{"compound": "Ca2PtSe", "space_group": "P4/mmm, tetragonal", "method": "PET-MAD-S 1.6+D3(BJ) (machine-learned potential)", "bulk modulus B_0 [GPa]": 51}